- CoPtAgAl₃ (I4/mmm, No. 139), on the lattice of CoNiAgAl3: PBEsol+SOC calculated E_gap 0.0 eV
- PdCuIn (P-6m2, No. 187), on the lattice of AgCuIn: GGA-PBEsol calculated E_gap 0.0 eV
- La2Au2AlInGa4 (Pmm2): HSE calculated E_gap 0.0 eV
- SiZr₃SnO₁₀ (R3m, No. 160): r²SCAN calculated E_gap 2.4 eV
- MnGaSbS (R3m, No. 160): HSE (remark: not the ground state) calculated E_gap 0.9 eV
- MnFe (P-6m2, No. 187), P-6m2 order with 64% unlike pairs: HISS calculated E_gap 0.0 eV
- Ta₄Nb₃W (P4/mmm, No. 123): vdW-DF calculated E_gap 0.0 eV
- Sr₃Ga₃Ge₂TaO₁₄ (P321, No. 150): GGA-PBEsol calculated E_gap 3.6 eV